DFT results

Calculations on a Te_Bi (q = 0) center in a sheet of BiSbTe₃ (supercell size: 20 atoms, reference: pure elements) with PW91 (remark: doubtful: it includes the strain energy of another functional's geometry) yield a formation energy of 1.21 eV.
With DFT (r2SCAN), we obtain for a neutral Si vacancy (site 1 of 3) in Ru2Co3Si5 (P4/mmm) (40-atom cell, from the pure elements) (remark: doubtful: it includes the strain energy of another functional's geometry) a formation energy of -0.83 eV.
Calculations on an Oᵢ (q = 0) center in tetragonal Ba₂NbO₆Ti (P4/mmm, No. 123) (supercell size: 30 atoms, reference: pure elements) with vdW-DF-cx (remark: doubtful: it includes the strain energy of another functional's geometry) yield a formation energy of -0.63 eV.
With DFT-PBEsol, we obtain for a V_Si (q = 0) center (site 3 of 5) in monoclinic Co₃Ni₂Si₁₀ (C2/m, No. 12) (supercell size: 45 atoms, reference: pure elements) a formation energy of 1.81 eV.